First-principles data

We ran r2SCAN+U on MgNiO₂(100) (space group #141) (outermost layer MgNiO₂, subsurface MgNiO₂) and found that its surface energy per unit area is 1.12 J/m^2.
When KTi₂H₂F₁₁(100) (space group #2) (outermost layer 2 F, subsurface F) is calculated with r2SCAN meta-GGA, the surface energy per unit area is 0.09 J/m^2.
We ran r2SCAN meta-GGA on copper(II) monofluorophosphate(111) (space group #2) (outermost layer OF, subsurface Cu) and found that its surface energy per unit area is 0.40 J/m^2.
We ran r2SCAN meta-GGA on ReFeP(100) (space group #62) (outermost layer P, subsurface Fe) and found that its surface energy per unit area is 2.97 J/m^2.
We ran r2SCAN meta-GGA on Sc₂S(100) (space group #129) (outermost layer a half layer of Sc₂S, subsurface Sc₂S) and found that its surface energy per unit area is 1.29 J/m^2.
When Ge₃As₂P(201̄) (space group #12) (outermost layer P, subsurface 2 As) is calculated with r2SCAN+rVV10, the surface energy per unit area is 0.17 J/m^2.
When Ba₃IrO₇(301) (space group #127) (outermost layer 2 O, subsurface Ba) is calculated with r2SCAN meta-GGA, the surface energy per unit area is 0.55 J/m^2.
We ran r2SCAN meta-GGA on the (112) surface of LuPt2Si2 (space group P4/nmm) (ending in PtSi over Lu2Pt2Si2) and found that its surface energy per unit area is 1.24 J/m^2.
When the (100) surface of Ba2GdNbO6 (space group I4/m) (ending in O over O and Ba2GdNbO2) is calculated with r2SCAN meta-GGA, the surface energy per unit area is 1.07 J/m^2.
When the (0001) surface of Cu3PO4 (space group P-3m1) (ending in 3 O over 3 Cu) is calculated with r2SCAN meta-GGA, the surface energy per unit area is 0.18 J/m^2.
We ran r2SCAN meta-GGA on C40 vanadium disilicide(0001) (space group #181) (outermost layer VSi₂, subsurface VSi₂) and found that its surface energy per unit area is 2.08 J/m^2.
We ran r2SCAN meta-GGA on ErMn₂(101̄0) (space group #194) (outermost layer Er₂Mn, subsurface Mn) and found that its surface energy per unit area is 1.35 J/m^2.
When YMn₂Si₂(103) (space group #139) (outermost layer Mn, subsurface Si) is calculated with r2SCAN meta-GGA, the surface energy per unit area is 1.54 J/m^2.
When the (10-1) surface of Bi2NiMnO6 (space group P21/c) (ending in half a plane of O over half a plane of O, O, Bi2NiMn, O, 2 O, 2 O and O) is calculated with r2SCAN+U, the surface energy per unit area is 0.94 J/m^2.
When BaCaCoN₂(001) (space group #12) (outermost layer Ba, subsurface N) is calculated with r2SCAN meta-GGA (remark: The ionisation energy lies outside the usual range, so it may be wrong), the surface energy per unit area is 0.47 J/m^2.
When a (001) slab of botallackite (dicopper chloride trihydroxide) (outermost layer Cl, subsurface H) is calculated with r2SCAN+rVV10, the surface energy per unit area is 0.37 J/m^2.
We ran r2SCAN meta-GGA on the (101) surface of Ca5Ag3 (space group I4/mcm) (ending in half a plane of Ca over Ca and Ag) and found that its surface energy per unit area is 0.67 J/m^2.
When Cu₂CdSnSeS₃(010) (space group #8) (outermost layer CuS, subsurface CdSnSeS) is calculated with r2SCAN meta-GGA, the surface energy per unit area is 0.58 J/m^2.
When SrCu₂S₂(001) (space group #62) (outermost layer SrS, subsurface Cu) is calculated with r2SCAN meta-GGA, the surface energy per unit area is 0.81 J/m^2.
We ran r2SCAN meta-GGA on the (112) surface of YZr2F11 (space group Ibam) (ending in half a plane of F over F) and found that its surface energy per unit area is 0.67 J/m^2.
When Mg₂Ni₃Ga(0001) (space group #166) (outermost layer a half layer of Ga, subsurface Mg) is calculated with r2SCAN meta-GGA, the surface energy per unit area is 1.73 J/m^2.
When the (111) surface of Co3Ga (space group Fm-3m) (ending in half a plane of Ga over Co) is calculated with r2SCAN meta-GGA, the surface energy per unit area is 2.23 J/m^2.
When Ba₂MnZn₂As₂O₂(103) (space group #139) (outermost layer a half layer of MnO, subsurface Ba) is calculated with r2SCAN meta-GGA, the surface energy per unit area is 0.69 J/m^2.
We ran r2SCAN+rVV10 on BiSb₃S₆(001) (space group #11) (outermost layer S, subsurface S and Sb) and found that its surface energy per unit area is 0.29 J/m^2.
When the (101) surface of Mg3Ag4 (space group I4/mmm) (ending in Ag over Ag and Mg) is calculated with r2SCAN meta-GGA, the surface energy per unit area is 1.09 J/m^2.
When LuRh₃B(111) (space group #221) (outermost layer a half layer of B, subsurface LuRh₃) is calculated with r2SCAN meta-GGA, the surface energy per unit area is 2.31 J/m^2.
When the (001) surface of KSrPO4 (space group Pnma) (ending in Sr over 2 O) is calculated with r2SCAN meta-GGA, the surface energy per unit area is 0.68 J/m^2.
We ran r2SCAN meta-GGA on monoclinic copper(II) niobate(011) (space group #14) (outermost layer O, subsurface O and O) and found that its surface energy per unit area is 1.01 J/m^2.
When Heusler ScAg₂In(100) (outermost layer a half layer of Ag, subsurface ScIn) is calculated with r2SCAN meta-GGA, the surface energy per unit area is 1.29 J/m^2.
When orthorhombic nickel diselenide(100) (outermost layer a half layer of Ni, subsurface Se) is calculated with r2SCAN meta-GGA, the surface energy per unit area is 0.54 J/m^2.
We ran r2SCAN meta-GGA on aluminium orthovanadate(110) (space group #20) (outermost layer O, subsurface AlVO₂) and found that its surface energy per unit area is 0.82 J/m^2.
We ran r2SCAN meta-GGA on post-perovskite calcium iridate(100) (outermost layer CaIrO₃, subsurface CaIrO₃) and found that its surface energy per unit area is 2.13 J/m^2.